{"compound": "Fm-3m NdS(100) on P21/m TiS3(001)", "method": "r²SCAN+rVV10 with HSE06 band edges", "remark": "this method failed a lab check: a barrier's change between two metals on one substrate; 4f levels left out", "electron injection barrier [eV]": 0.13, "hole injection barrier [eV]": 0.96}
{"compound": "Sn-terminated CaSnO3(010) (orthorhombic perovskite structure)/Ru(0001) interface", "method": "r²SCAN+rVV10 with HSE06 band edges", "electron injection barrier [eV]": 1.48}
{"compound": "cubic CoSi2(110)/cubic K2Se(111)", "method": "r²SCAN+rVV10 with HSE06 band edges", "remark": "this method failed a lab check: a barrier's change between two metals on one substrate", "electron injection barrier [eV]": 2.26, "hole injection barrier [eV]": 0.70}
{"compound": "YIn in contact with Ge(110)", "method": "r²SCAN with HSE06 band edges", "remark": "this method failed its lab check", "electron injection barrier [eV]": 0.44, "hole injection barrier [eV]": 0.21}
{"compound": "NbS in contact with Ge(110)", "method": "r²SCAN with HSE06 band edges", "remark": "this method failed its lab check", "electron injection barrier [eV]": 0.56, "hole injection barrier [eV]": 0.09}
{"compound": "O as an interstitial at the interface of CoSi2(111) on Si(111), type A", "system": "1.95×10¹⁴ per cm²", "method": "HSE06", "remark": "a lone dopant may differ; an idealized interface; the same calculation in r2SCAN failed its lab check", "n-type SBH [eV]": 0.21, "hole barrier height [eV]": 0.95}
{"compound": "C(110) (diamond structure)/Cu3Au(111) interface", "method": "r²SCAN+rVV10 with HSE06 band edges", "electron injection barrier [eV]": 3.97}
{"compound": "cubic NiAl(110)/cubic CsCl(110)", "method": "r²SCAN+rVV10 with HSE06 band edges", "remark": "this method failed a lab check: a barrier's change between two metals on one substrate", "electron injection barrier [eV]": 3.09, "hole injection barrier [eV]": 3.50}
{"compound": "Si3N4(10−10) (β-silicon nitride structure)/NiAl(110) interface", "method": "r²SCAN+rVV10 with HSE06 band edges", "electron injection barrier [eV]": 3.23}
{"compound": "a-Si0.9Nb0.1O2.05 on 4H-SiC", "method": "r²SCAN with hybrid band edges", "remark": "a learned potential made the glass; this method failed a lab check: barrier for electrons", "conduction band discontinuity (Si0.9Nb0.1O2.05 minus 4H-SiC) [eV]": 1.784}
{"compound": "TiZn3 in contact with Si(001)", "method": "r²SCAN with HSE06 band edges", "remark": "this method failed its lab check", "electron injection barrier [eV]": 0.15, "hole injection barrier [eV]": 0.97}
{"compound": "Ti2Ga on InAlP2(001)", "method": "r²SCAN with HSE06 band edges", "remark": "this method failed its lab check", "electron injection barrier [eV]": 0.94, "hole injection barrier [eV]": 1.29}
{"compound": "Fd-3m TiW(100) [bcc (100)] on Fm-3m SrSe(100)", "method": "r²SCAN+rVV10 with HSE06 band edges", "remark": "this method failed a lab check: a barrier's change between two metals on one substrate", "electron injection barrier [eV]": 0.44, "hole injection barrier [eV]": 2.50}
{"compound": "tetragonal TiAl(101)/rhombohedral AlF3(10-11)", "method": "r²SCAN+rVV10 with HSE06 band edges", "remark": "this method failed a lab check: a barrier's change between two metals on one substrate", "electron injection barrier [eV]": 3.26, "hole injection barrier [eV]": 7.48}
{"compound": "amorphous Sc0.8B0.2O1.5 on GaN", "method": "r²SCAN with hybrid band edges", "remark": "a learned potential made the glass; this method failed a lab check: barrier for electrons", "conduction band discontinuity (Sc0.8B0.2O1.5 minus GaN) [eV]": 2.095}
{"compound": "Co(0001) on Zr-ended SrZrO3(101) (orthorhombic perovskite structure)", "method": "r²SCAN+rVV10 with HSE06 band edges", "electron injection barrier [eV]": 2.19}